crystal	symmetry	system	theory	long-wave refractive index by independent particles on HSE06's bands	long-wave birefringence by independent particles on HSE06's bands
Br$_{4}$CuMn	I$\bar{4}$	wavelength: 270	HSE06 with independent particles, at long wavelengths	1.93	0.153
As$_{2}$Ga$_{2}$Sr	P2/m	wavelength: 589	HSE06 with independent particles, at long wavelengths	3.254	0.044
F$_{6}$PdY	P$\bar{1}$	wavelength: 193	HSE06 with independent particles, at long wavelengths	1.61	0.057
BaFMnP	P4/nmm	wavelength: 248	HSE06 with independent particles, at long wavelengths	2.43	0.212